First-principles data

According to RPBE//rev-vdW-DF2, the SiH(CH3)2/Mo(110) adsorption system (remark: the same calculation in rev-vdW-DF2 missed its lab check) has a reaction energy to form it from the gases CH4, SiH4 and H2 of -0.23 eV.

At the hybrid DFT (HSE06) level, sodium hopping between interstitial positions in cubic boron monoarsenide (path: the lowest for long-range travel, charge +1) (remark: not checked against measurements) shows a lowest principal value of the elastic dipole difference, saddle point minus orientation-averaged ground state (positive = expansive) of -9.3 eV, an intermediate principal value of the saddle-point elastic dipole tensor relative to the orientation-averaged ground state (positive = expansive) of 9.0 eV and a maximum eigenvalue of the elastic dipole difference P_saddle − ⟨Pgs⟩, with ⟨ ⟩ the average over orientations (positive = expansive) of 9.0 eV.

At the HISS level, a Si dangling bond (backed by three O) near the interface of SiO2 on Si0.75Ge0.25(001) strained to Si (3.6 Å into the amorphous SiO2 from interface 2, total charge 0, reaction: Si• + H2 → Si-H + H) (remark: one path at one site in one model; the products have a lower arrangement; the same calculation in HSE06 missed its lab check) shows an EFS relative to neutral DB + H2(g) of 0.24 eV.

At the ωB97X-D3(BJ) level, gaseous InFBr2 (name: dibromofluoroindium) shows an In Hirshfeld charge of 0.68 e, a F Hirshfeld charge of -0.35 e and a per-atom Br Hirshfeld charge of -0.17 e.

At the HISS level, O vacancy in the vicinity of the a-InGaZnO4/a-HfO2 interface (1.4 Å deep in the a-InGaZnO4 layer measured from interface 1, bonded to 1 Ga and 2 Zn) (remark: one site in one model; one charge is only metastable; the glass itself may hold the carrier; includes a wider rearrangement of the stack; the carrier is trapped on other atoms nearby; not converged with the cell's size; a lower structure may be missing; the same calculation in HSE06 missed its lab check) shows a (+2/+1) charge transition level above the a-InGaZnO4 VBM of 4.01 eV and a (+2/0) charge transition level above the a-InGaZnO4 VBM of 3.60 eV.

At the rev-vdW-DF2//r2SCAN+rVV10 level, the reaction [C5HF6O2]* + MoO2Cl2 → Cl* + [C5HF6O2]MoO2Cl at a full inhibitor layer of hexafluoroacetylacetone (enol) (bound by Hhfac + OH* → C5HO2F6* + H2O; 2.7 per nm²), less one molecule per cell, on amorphous Al2O3 film surface with an areal OH density of 7.2/nm² (lateral cell area: 1.11 nm²) (remark: not checked against measurements; from a constrained structure, not a true saddle; one patch of a glass that a learned potential made; the constraint may raise the top; the products lie above the transition state; the slab has a lower form) shows a ΔE‡ relative to the separated reactants of 0.89 eV.

According to scalar-relativistic LDA, a free pair of neutral sulfur and tellurium atoms (lowest-lying state found, classical elastic scattering, repulsive part of the interaction, vs. relative kinetic energy) (remark: not checked against measurements; the basis may hold a barely bound electron too tightly) has a transport cross section at 3000 eV of 0.642 Å².

According to HSE06 ΔSCF on r2SCAN geometries, interstitial H next to interstitial O in beta-Si3N4 (space group P63/m) (charge +1, atom: N with 1 O at 1.49 Å and 3 Si at 1.88 to 1.89 Å, 1.5 Å from the defect) (remark: such values missed their lab check) has a ΔEB(N 1s) relative to the same site in the perfect lattice of 3.93 eV and a N 1s core-level shift with respect to the site-averaged pristine bulk value of 4.03 eV.

According to HSE06 (partly with r2SCAN force constants) + T-matrix and Boltzmann transport, a phosphorus atom occupying a silicon lattice site (PSi) in 4H-carborundum (space group P63mc, no. 186) (polytype 4H, cubic (k) Si site, charge state +1, N_def = 1E20 cm^-3, carrier scattering of phonons omitted) (remark: the same calculation in r2SCAN missed its lab check on dopants that give free carriers; the defect's scattering is probably a little low) has a phonon thermal conductivity normal to the c-axis at 300 K of 483 W/(m K) and a phonon thermal conductivity parallel to the c-axis at T = 300 K of 390 W/(m K).

At the transition-state theory on ωB97M-V//r2SCAN+rVV10 level, (cyclopentadienyl)tris(dimethylamido)hafnium adsorbed on a full inhibitor layer of butanoic acid (bound by nPrCOOH + OH* → C4H7O2* + H2O; 5.0 per nm²), less one molecule per cell, on amorphous HfO2 film surface with an areal OH density of 6.7/nm² (1.19 nm² periodic slab, gas held at 10 Pa) (remark: not checked against measurements; one patch of a glass that a learned potential made; with estimated vibrations) shows a lg θeq for molecular adsorption at 250 °C, with no reactions considered of -4.9.

According to hybrid DFT (HSE06), an O vacancy (charge +1; the missing O was bonded to 5 Zn; nearest metals Zn at 2.2 Å, Zn at 2.2 Å, Zn at 2.3 Å, Zn at 2.4 Å and Zn at 2.7 Å) in a-GaZnO (Ga:Zn = 1:5) (remark: not checked against measurements; a learned potential made the glass; it may ionize in a larger cell) has an energy relative to the average of the states with one more and one fewer electron (positive means this form is never stable) of 0.41 eV.

According to DFT (r2SCAN), the complex formed by a fluorine atom occupying a nitrogen lattice site and interstitial hydrogen (F_N–H_i) in wurtzite gallium mononitride (charge +1, C1 symmetry, atom: the defect's H, with 2 Ga and 1 F as neighbours) has an on-site force constant along the stiffest axis (all other atoms fixed) of 13.1 eV/Å², a self-force constant along the middle principal axis with the rest of the lattice frozen of 3.86 eV/Å², a smallest eigenvalue of the on-site force-constant matrix with all other atoms held fixed of 2.11 eV/Å² and a ΔZPE (H − D, harmonic approximation) of 65 meV.